Calculated properties

Formula & Case & Theory & Remark & Result \\
\hline
MgZnO2 in space group Pmc2₁ doped to 1.3×10²¹ cm⁻³ with Sb on the Mg sublattice (6.25% of sites) & ordered (non-random) alloy, ordered array of neutral dopants, undoped-host r2SCAN cell, site point group Cs, SOC off & r2SCAN & not checked against measurements; another form is close in energy, and other methods may prefer it & Fermi level above the conduction band edge (undoped host with as many electrons in jellium) 1.101 eV \\
GaP (F-43m) at a substitutional S doping level of 7.7×10²⁰ cm⁻³ (P-site dopant fraction x = 3.12%) & periodically repeated neutral dopants, lattice constants fixed at the undoped r2SCAN values, no SOC & TASK on r2SCAN geometries & not checked against measurements; the sampled k-points may miss some valleys & Fermi level above the conduction band edge 0.230 eV \\
InSb (F-43m) with Se on 6.25% of the Sb sites (9.0×10²⁰ cm⁻³) & periodic array of neutral dopants, at the undoped r2SCAN+rVV10 lattice, no spin-orbit coupling & TASK on r2SCAN geometries & not checked against measurements; the Fermi level is uncertain; the sampled k-points may miss some valleys & Fermi level above the conduction band edge 1.175 eV \\
P6₃mc phase of InN with 1.39% of its nitrogen atoms replaced by sulfur (4.5×10²⁰ cm⁻³) & periodically repeated neutral dopants, lattice constants fixed at the undoped r2SCAN values, no SOC & LAK on r2SCAN geometries & not checked against measurements & Fermi level above the conduction band edge (undoped host with as many electrons in jellium) 1.181 eV \\
cubic SrTiO3 (Pm-3m) containing 2.1×10²¹ cm⁻³ substitutional Cl on O sites (4.17% site fraction) & periodically repeated neutral dopants, lattice constants fixed at the undoped r2SCAN values, no SOC & r2SCAN & not checked against measurements; forms that distort the whole host were lower & Fermi level above the conduction band edge (undoped host with as many electrons in rigid bands) 0.220 eV; density of states at the Fermi level (undoped host with as many electrons in rigid bands) 1.6e+22 per eV per cm³ \\
InGaZnO4 (space group R3m) with 4% Ti substitution on the Zn sublattice (4.9×10²⁰ cm⁻³) & host crystal with unmixed Ga and Zn layers at its undoped r2SCAN lattice constants, regularly spaced neutral dopants, without spin-orbit effects & r2SCAN & not checked against measurements & Fermi level above the conduction band edge (undoped host with as many electrons in rigid bands) 1.135 eV; density of states at the Fermi level (undoped host with as many electrons in rigid bands) 1.7e+21 per eV per cm³ \\